r2SCAN meta-GGA gives RhAsO₄ in I4₁md a calculated density of 6.70 g/cm3, a decomposition energy (negative if stable) of -7 meV atom⁻¹ and an atomisation energy per atom of 4.39 eV per atom.